First-principles data

With rev-vdW-DF2//r2SCAN+rVV10, we obtain for the reaction Hf(NMe2)4 → HfC8H24N4(H)* (in which the surface's O-H bond parts, with what it took from the surface in brackets; Hf(NMe2)4 = tetrakis(dimethylamido)hafnium) at a full inhibitor layer of butyl(dimethylamino)dimethylsilane (bound by SiMe2(nBu)(NMe2) + H* → SiC6H15* + C2H7N; 2.5 per nm²), less one molecule per cell, on amorphous HfO2 with 6.7×10¹⁴ OH/cm² (1.19 nm² cell) (remark: not checked against measurements; one patch of a glass that a learned potential made) a transition-state energy relative to the separated reactants of -0.29 eV, an activation energy from the adsorbed state of 0.12 eV and an energy change of reaction from isolated reactants to adsorbed products of -1.34 eV.